Within B3LYP-D4/C-PCM, the fourth transition state in the aqueous cleavage of the Si-N bond of Si(OSiH3)(NH2)2-NHSiH3 (a cluster model of silicon oxynitride) by H3PO4 (3 further explicit waters, etchant at 1 mol/L, associative path; at this point: H transfer) is found to have a silicon–nitrogen separation along the bond to the leaving group of 1.843 Å and a magnitude of the imaginary vibrational frequency of 214 cm-1.
Within B3LYP-D4/C-PCM, the fourth transition state in the aqueous cleavage of the Si-N bond of SiF3-NHSiH3 (a cluster model of silicon nitride) by HF with HCl (3 further explicit waters, etchant at 1 mol/L, its parts already together, associative path; at this point: Si-N breaks and H transfer) is found to have a silicon–nitrogen separation along the bond to the leaving group of 3.260 Å and a magnitude of the imaginary vibrational frequency of 51 cm-1.
the first intermediate in the aqueous cleavage of the Si-N bond of SiF3-NHSiH3 (a cluster model of silicon nitride) by acid hydrolysis with H3O⁺ (3 further explicit waters, etchant at 1 mol/L, associative path; at this point: adduct) was studied in B3LYP-D4/C-PCM, where its silicon–nitrogen separation along the bond to the leaving group equals 1.723 Å, its d(Si–O) of the new bond equals 1.934 Å and its angle of the new bond relative to the bond to the leaving group equals 88 °.
the intermediate in the aqueous cleavage of the Si-N bond of Si(NHSiH3)2(OH)-NHSiH3 (a cluster model of silicon nitride) by acid hydrolysis with H3O⁺ (3 further explicit waters, etchant at 1 mol/L, associative path; at this point: adduct) was studied in B3LYP-D4/C-PCM, where its silicon–nitrogen separation along the bond to the leaving group equals 1.992 Å.
Within B3LYP-D4/C-PCM, the second intermediate in the aqueous cleavage of the Si-N bond of Si(OH)2-NH in the ring Si(OH)2NH(SiH2NH)3 (a cluster model of silicon nitride) by F⁻ (3 further explicit waters, etchant at 1 mol/L, associative path; at this point: adduct) is found to have a silicon–nitrogen separation along the bond to the leaving group of 1.728 Å, a d(Si–F) of the new bond of 1.827 Å and an angle of the new bond relative to the bond to the leaving group of 86 °.
Within B3LYP-D4/C-PCM, the third intermediate in the aqueous cleavage of the Si-N bond of SiF3-N(SiH3)2 (a cluster model of silicon nitride) by water (helped by HF) (3 further explicit waters, etchant at 1 mol/L, associative path; at this point: adduct) (remark: a structure keeps a stray imaginary mode) is found to have a silicon–nitrogen separation along the bond to the leaving group of 2.004 Å, a d(Si–O) of the new bond of 1.830 Å and an angle of the new bond relative to the bond to the leaving group of 87 °.
the fourth intermediate in the aqueous cleavage of the Si-N bond of Si(NHSiH3)2(OH)-NHSiH3 (a cluster model of silicon nitride) by water (helped by H3PO4) (3 further explicit waters, etchant at 1 mol/L, associative path; at this point: adduct) was studied in B3LYP-D4/C-PCM, where its silicon–nitrogen separation along the bond to the leaving group equals 1.997 Å.
Within B3LYP-D4/C-PCM, the intermediate in the aqueous cleavage of the Si-N bond of Si(OH)3-NH2 (a cluster model of silicon nitride) by water (helped by H2PO4⁻) (3 further explicit waters, etchant at 1 mol/L, associative path; at this point: adduct) is found to have a silicon–nitrogen separation along the bond to the leaving group of 1.981 Å.
the fourth transition state in the aqueous cleavage of the Si-N bond of Si(NHSiH3)3-NH2 (a cluster model of silicon nitride) by NH2O⁻ (3 further explicit waters, etchant at 1 mol/L, associative path; at this point: Si-N breaks) was studied in B3LYP-D4/C-PCM, where its silicon–nitrogen separation along the bond to the leaving group equals 2.745 Å and its magnitude of the imaginary vibrational frequency equals 88 cm-1.
the second transition state for cleavage of the Si-N bond in the silicon nitride cluster model Si(NHSiH₃)₂(OH)-NHSiH₃ by aqueous H₂F₃⁻ (3 further explicit waters, etchant at 1 mol/L, associative path; at this point: Si-N breaks) was studied in B3LYP-D4/C-PCM, where its silicon–nitrogen separation along the bond to the leaving group equals 2.436 Å and its magnitude of the imaginary vibrational frequency equals 134 cm-1.
the protolytic elimination of H₂ from SiH₂Cl₂ + N₂H₄ to form SiHCl₂NHNH₂ in the gas phase was studied in ωB97X-D3(BJ), where its length of the newly formed Si–N bond in the first product equals 1.70 Å, its Mayer bond order of the first product's new silicon–nitrogen bond equals 1.25, its Si Hirshfeld charge (first product) equals 0.38 e, its newly formed H–H bond length in the second product equals 0.76 Å and its Mayer bond order of the new H-H bond in the second product equals 1.00.
the fourth transition state in the aqueous cleavage of the Si-N bond of Si(NH2)2(OH)-NHSiH3 (a cluster model of silicon nitride) by F⁻ with NH4⁺ (3 further explicit waters, etchant at 1 mol/L, its parts already together, associative path; at this point: H transfer) was studied in B3LYP-D4/C-PCM, where its silicon–nitrogen separation along the bond to the leaving group equals 1.841 Å and its magnitude of the imaginary vibrational frequency equals 964 cm-1.
Within B3LYP-D4/C-PCM, the third transition state in the aqueous cleavage of the Si-N bond of SiF3-NHSiH3 (a cluster model of silicon nitride) by two HF (3 further explicit waters, etchant at 1 mol/L, its parts already together, associative path; at this point: Si-F forms and H transfer) is found to have a silicon–nitrogen separation along the bond to the leaving group of 1.916 Å, a magnitude of the imaginary vibrational frequency of 69 cm-1, a forming Si–F bond distance of 2.756 Å and a bond angle between the attacking and departing groups of 89 °.
Within B3LYP-D4/C-PCM, the first intermediate in the aqueous cleavage of the Si-N bond of Si(NH2)2-NH in the ring Si(NH2)2NH(SiH2NH)2 (a cluster model of silicon nitride) by water (3 further explicit waters, in pure water, associative path; at this point: adduct) is found to have a silicon–nitrogen separation along the bond to the leaving group of 1.830 Å, a d(Si–O) of the new bond of 1.706 Å and an angle of the new bond relative to the bond to the leaving group of 94 °.
the fourth intermediate in the aqueous cleavage of the Si-N bond of Si(NH2)3-NHSiF3 (a cluster model of silicon nitride) by HF with H3O⁺ (3 further explicit waters, etchant at 1 mol/L, its parts already together, associative path; at this point: adduct) was studied in B3LYP-D4/C-PCM, where its silicon–nitrogen separation along the bond to the leaving group equals 1.800 Å.
Within B3LYP-D4/C-PCM, transition state 1 in the aqueous-phase Si–N scission of the SiCN model cluster Si(NH₂)₃-NHCH₃ by H₃PO₄ (3 further explicit waters, etchant at 1 mol/L, associative path; at this point: Si-O forms and H transfer) is found to have a silicon–nitrogen separation along the bond to the leaving group of 1.886 Å, a magnitude of the imaginary vibrational frequency of 36 cm-1, a forming Si–O bond distance of 2.681 Å and a bond angle between the attacking and departing groups of 170 °.
the second intermediate in the aqueous cleavage of the Si-N bond of Si(NH2)3-NHSiH3 (a cluster model of silicon nitride) by NH2OH (by its O) (3 further explicit waters, etchant at 1 mol/L, associative path; at this point: adduct) was studied in B3LYP-D4/C-PCM, where its silicon–nitrogen separation along the bond to the leaving group equals 1.852 Å, its d(Si–O) of the new bond equals 1.757 Å and its angle of the new bond relative to the bond to the leaving group equals 91 °.
the second transition state in the aqueous cleavage of the Si-N bond of Si(NHSiH3)(NH2)2-NH2 (a cluster model of silicon nitride) by F⁻ (3 further explicit waters, etchant at 1 mol/L, associative path; at this point: H transfer) was studied in B3LYP-D4/C-PCM, where its silicon–nitrogen separation along the bond to the leaving group equals 1.899 Å and its magnitude of the imaginary vibrational frequency equals 1050 cm-1.
the third intermediate in the aqueous cleavage of the Si-N bond of Si(NH2)F2-N(SiH3)2 (a cluster model of silicon nitride) by HF with H3O⁺ (3 further explicit waters, etchant at 1 mol/L, its parts already together, associative path; at this point: adduct) was studied in B3LYP-D4/C-PCM, where its silicon–nitrogen separation along the bond to the leaving group equals 1.953 Å, its d(Si–O) of the new bond equals 1.804 Å and its angle of the new bond relative to the bond to the leaving group equals 91 °.
Within B3LYP-D4/C-PCM, the intermediate in the aqueous cleavage of the Si-N bond of Si(NH2)-NH at a corner of the cage Si4(NH)6, whose other corners bear H (a cluster model of silicon nitride) by water (3 further explicit waters, in pure water, associative path; at this point: adduct) is found to have a silicon–nitrogen separation along the bond to the leaving group of 1.984 Å, a d(Si–O) of the new bond of 1.788 Å and an angle of the new bond relative to the bond to the leaving group of 86 °.
the first transition state in the aqueous cleavage of the Si-N bond of Si(OH)3-NHSi(CH3)3 (a cluster model of SiCN) by F⁻ (3 further explicit waters, etchant at 1 mol/L, associative path; at this point: Si-F forms) was studied in B3LYP-D4/C-PCM, where its silicon–nitrogen separation along the bond to the leaving group equals 1.733 Å, its magnitude of the imaginary vibrational frequency equals 139 cm-1, its forming Si–F bond distance equals 2.136 Å and its bond angle between the attacking and departing groups equals 84 °.
the second transition state in the aqueous cleavage of the Si-N bond of Si(NHSiH3)2(OH)-NHSiH3 (a cluster model of silicon nitride) by water (helped by F⁻) (3 further explicit waters, etchant at 1 mol/L, associative path; at this point: 2 H transfers) was studied in B3LYP-D4/C-PCM, where its silicon–nitrogen separation along the bond to the leaving group equals 1.832 Å and its magnitude of the imaginary vibrational frequency equals 976 cm-1.
Within B3LYP-D4/C-PCM, transition state 1 in the aqueous-phase Si–N scission of the SiCN model cluster Si(NH₂)₃-N(CH₃)₂ by HF (3 further explicit waters, etchant at 1 mol/L, associative path; at this point: Si-F forms) is found to have a silicon–nitrogen separation along the bond to the leaving group of 1.899 Å, a magnitude of the imaginary vibrational frequency of 146 cm-1, a forming Si–F bond distance of 2.279 Å and a bond angle between the attacking and departing groups of 75 °.
Within B3LYP-D4/C-PCM, the first intermediate in the aqueous cleavage of the Si-N bond of Si(NH2)(OH)2-NH2 (a cluster model of silicon nitride) by HF2⁻ (3 further explicit waters, etchant at 1 mol/L, associative path; at this point: adduct) is found to have a silicon–nitrogen separation along the bond to the leaving group of 1.749 Å, a d(Si–F) of the new bond of 1.716 Å and an angle of the new bond relative to the bond to the leaving group of 91 °.